First-principles data

DFT (r2SCAN) gives CuYSb₂ (P4/nmm, No. 129) a wavelength (dip in reflectance) of 500 nm and a reflectance (dip in reflectance) of 47 %.
DFT (r2SCAN) predicts that Sr₂SiO₄ (P2₁/m, No. 11) has a hole mass (at 2° from [101]) of 2.6 m_e and a hole mass (along b) of 3.7 m_e.
DFT (r2SCAN) predicts that AgPd₉Mn₂ (P4/mmm, No. 123) has a states at the Fermi level per eV per atom of its element (Mn 3d) of 0.15, a states at the Fermi level per eV per atom of its element (Pd 4d) of 0.94 and a states at the Fermi level per eV per atom of its element (Ag 4d) of 0.066.
DFT (r2SCAN) gives Ir-193 Mossbauer data on Ir₂CoGe₄ (C2/m, No. 12) an isomer shift against Ir metal (Ir) of -0.14 mm/s.
r2SCAN+rVV10 predicts that VTe (P4/nmm, No. 129) has an electron mass (in the ab plane) of 2.5 m_e and an electron mass (along c) of 8.6 m_e.
DFT (r2SCAN) gives LaCu5Ga7 (Imm2) an interband ε2 (0.5 eV) of 100, an interband ε2 (0.75 eV) of 48, an interband ε2 (1 eV) of 40, an interband ε2 (1.25 eV) of 40, an interband ε2 (1.5 eV) of 41 and an interband ε2 (2 eV) of 35.
r2SCAN+rVV10 predicts that PtFr₂Se₂ (Immm, No. 71) has a distance to the next valence band of 0.85 eV.
DFT (r2SCAN) predicts that InZn₅La₁₂ (Immm, No. 71) has an electrons per atom (filled shells, In 5s) of 1.2, a band centre from the Fermi level (filled shells, In 5s) of -5.18 eV, an electrons per atom (filled shells, In 5p) of 2.3 and a band centre from the Fermi level (filled shells, In 5p) of -1.15 eV.
DFT (r2SCAN) predicts that ZnCuRhBa (R3m, No. 160) has a width of hyperbolic range of 0.00 eV and a mean interband ε2 from 800 to 2500 nm of 22.
r2SCAN + SOC gives IrPdPt2 (P4/mmm) a magnetic anisotropy constant of -2.68 MJ/m³, a magnetic anisotropy energy of -0.50 meV per magnetic atom and a spin magnetisation of 0.21 T.
r2SCAN+rVV10 predicts that C₁₇H₁₆Br₂N₂ (P2₁, No. 4) has a mean electron mass of 2.90 m_e.
DFT (r2SCAN) gives In₂Ag₂Sr (Pnma, No. 62) a states at the Fermi level of 0.50 per eV per atom.
r2SCAN shifted to the HSE06 gap predicts that GaBiSr₂O₆ (I4/m, No. 87) has a refractive index at 589 nm (across c) of 2.40 and a refractive index at 589 nm (along c) of 2.35.
DFT (r2SCAN) predicts that MgAuGa5 (P4/mmm) has a plasma frequency of 7.77 eV, a rms Fermi velocity of 11.0 ×10⁵ m/s, a resistivity times mean free path of 9.50 ×10⁻¹⁶ Ω m², a lowest plasma frequency of 7.54 eV, a highest plasma frequency of 7.89 eV and a resistivity times mean free path along best axis of 9.42 ×10⁻¹⁶ Ω m².
DFT (r2SCAN) gives Fe3Ni4 (I4/mmm) a log moment slope with log volume of 0.60 and a hydrostatic bulk modulus of 193 GPa.
r2SCAN shifted to the HSE06 gap gives Sn₂MgF₆ (P2₁/c, No. 14) a refractive index at long wavelengths of 1.59, an electronic permittivity of 2.54, a refractive index at 589 nm of 1.62, a birefringence at long wavelengths of 0.020, a birefringence at 589 nm of 0.024 and a Abbe number of 27.
DFT (r2SCAN) gives Ru₂ScSiC (Cmcm, No. 63) an electrons per atom (filled shells, C 2p) of 3.1 and a band centre from the Fermi level (filled shells, C 2p) of -4.56 eV.
r2SCAN+rVV10 predicts that MnZrTe3 (P21/m) has a volume of 27 Å³/atom.
DFT (r2SCAN) gives Al₂La₃Si₂ (C2/m, No. 12) an interband ε2 (0.5 eV) of 45, an interband ε2 (0.75 eV) of 41, an interband ε2 (1 eV) of 27, an interband ε2 (1.25 eV) of 24, an interband ε2 (1.5 eV) of 22 and an interband ε2 (2 eV) of 19.
DFT (r2SCAN) predicts that ScYb₃O₆ (R3̄, No. 148) has an energy of formation of -3.6 eV/atom.
r2SCAN+rVV10 predicts that MnNa₂RbS₄ (I4̄2m, No. 121) has a distance to the next valence band of its spin of 0.06 eV.
DFT (r2SCAN) predicts that Cu2MnGaSe4 (I-42m) has a bulk modulus of 65 GPa.
r2SCAN+U shifted to the HSE06 gap gives Co₂Sr₂O₅ (P1, No. 1) a calculated onset above band gap of 0.43 eV, an onset of direct absorption at 10 per μm of 2.30 eV, a direct absorption at 589 nm of 0.87 per μm and an efficiency of an ideal solar cell 0.5 μm thick by direct absorption of 15.5 %.
hybrid DFT (HSE06) gives Sr3CaTe4 (Cmmm) a calculated least direct gap of 2.39 eV, a calculated band gap with spin-orbit coupling of 2.09 eV and a calculated least direct gap with spin-orbit coupling of 2.09 eV.
r2SCAN+rVV10 predicts that C₉H₅ClINO (P2₁/c, No. 14) has a calculated least direct gap with spin-orbit coupling of 3.01 eV.
r2SCAN+rVV10 predicts that SnN2S2 (C2/m) has an electrons per atom (filled shells, S 3p) of 4.5 and a band centre from the valence band top (filled shells, S 3p) of -1.68 eV.
r2SCAN+rVV10 predicts that ZnRbPS₄ (P2₁/m, No. 11) has an energy above hull of 64 meV/atom, a cohesive energy of 3.42 eV/atom and a density of 2.93 g/cm³.
DFT (r2SCAN) gives La6RhPt5 (C2/m) a states at the Fermi level of 0.47 per eV per atom.
DFT (r2SCAN) gives CrMo₂ (Cmcm, No. 63) (remark: metallic, and in good metals electrons carry most of the heat) a bulk over shear modulus of 1.77, a longitudinal sound speed of 6.28 km/s, a transverse sound speed of 3.56 km/s, a mean sound speed of 3.96 km/s, a Debye temperature of 484 K and a minimum lattice thermal conductivity of 1.3 W/(m K).
r2SCAN+rVV10 predicts that BiCa₂Sb (R3m, No. 160) has a colour CIELAB (L*) of 70, a colour CIELAB (a*) of -1, a colour CIELAB (b*) of 1 and a colour CIELAB (C*) of 1.
DFT (r2SCAN) gives Zn₆AgLa₂ (Fm3̄m, No. 225) a reflectance (450 nm) of 56 %, a reflectance (550 nm) of 67 %, a reflectance (633 nm) of 70 % and a reflectance (650 nm) of 70 %.
r2SCAN shifted to the HSE06 gap gives YbCsP₂O₇ (P2₁/c, No. 14) an onset of direct absorption at 1 per μm of 4.95 eV, a calculated onset above band gap of 0.01 eV, an onset of direct absorption at 10 per μm of 11.20 eV, a direct absorption at 589 nm of 0.00 per μm and an efficiency of an ideal solar cell 0.5 μm thick by direct absorption of 0.0 %.